First-principles data

r2SCAN run on C16 copper dialuminide, T/K = 300 finished: median free path (heat carriers) = 24 nm, median speed (heat carriers) = 3.1 km/s, median lifetime (heat carriers) = 6.8 ps
r2SCAN run on TmBi2O4Cl (space group P4/mmm), T/K = 600 finished: median free path (heat carriers) = 10 nm, median speed (heat carriers) = 2.3 km/s, median lifetime (heat carriers) = 4.9 ps